According to PBEsol+D3(BJ), SnSi2CGe2 (Imm2, #44) (remark: doubtful: it includes the strain energy of another functional's geometry) has a ΔH_f of 0.36 eV/atom. At the rigid-ion Morse (force field) level, ZrSnGe2O8 (P-1, #2) shows a bulk modulus of 273 GPa. At the r2SCAN level, an O_i^{0} center in GeSb2S4 (R3m, #160) (28-site supercell, all Δμ = 0 relative to the elemental phases) (remark: doubtful: it includes the strain energy of another functional's geometry) shows a formation enthalpy of -1.43 eV. At the r²SCAN+D3(BJ) level, ordered PtTe1.75S0.25 (P3m1, #156) shows a theoretical density of 9.796 g cm⁻³, a mean nearest-neighbour distance of 2.617 angstrom, a unit-cell edge length a of 7.957 angstrom, a c-axis lattice parameter of 5.273 angstrom, an average distance d_avg from S to the 3 nearest atoms of 2.488 angstrom and an average distance d_avg from Te to the 3 nearest atoms of 2.689 angstrom. According to PBE, Al substituting for Pt in a sheet of PtS2 (25% Al) has a WF of 6.44 eV. According to PBE, an Al_i^{0} center in B8 AlAs (As-rich case, periodic cell with 72 atoms) (remark: doubtful: it includes the strain energy of another functional's geometry) has a formation enthalpy of 1.74 eV. At the r2SCAN level, a W_Nb center (site 5 of 8) in Nb2CN (Pm, #6) (on 1 of 16 sublattice sites) (remark: doubtful: the cells may differ in a second way, such as a distortion that only some of them made, so their differences needn't come from the stated change) shows a substitution energy of 1.91 eV. At the PBE+D3(BJ) level, the (11-20) facet of Cd2ZnS3 (P3m1, #156) (6.1 Å thick film) (remark: doubtful: it includes the strain energy of another functional's geometry) shows a surface formation energy of 0.57 J m⁻².